Calculated properties

Crystal	Space group	System	Functional	Remark	Result
YSc2Pd4Zn	R-3m	(11-20) surface, 9.1 Å film	HISS	-	calculated band gap E$_g$ 0.00 eV
Ga$_2$MoNb$_2$	P4/mbm	(100) face, t$_{film}$ = 10.1 Å	HISS	-	electronic density of states near the Fermi level (within about 0.2 eV) 0.453 states/eV per atom
Pd8Al2Sb	C2/m	-	SG4	doubtful: it includes the strain energy of another functional's geometry	heat of formation -0.60 eV/atom
Mg$_6$Si$_2$N	Fm-3m	(111) face, t$_{film}$ = 9.8 Å	PET-OMat-S (machine-learned potential)	-	surface formation energy 0.67 J m-2
GaAgScLa	-	(110)-oriented slab, approximately 13 Å thick, with In on the outermost Ga sites	HSE	-	calculated band gap E$_g$ 0.00 eV
Al$_2$Ga$_2$Yb	I4/mmm	(100) face, t$_{film}$ = 6.2 Å	HSE	-	work function φ 4.30 eV
ZrNi2Si2	I4/mmm	Y substituting for Zr, 1 in 5	r²SCAN	-	electronic density of states near the Fermi level (within about 0.4 eV) 0.575 states/eV per atom
Y$_5$Si$_3$	P6$_3$/mcm	substitutional As impurity at the Si site, 1 out of 12	r²SCAN	-	substitution energy -1.43 eV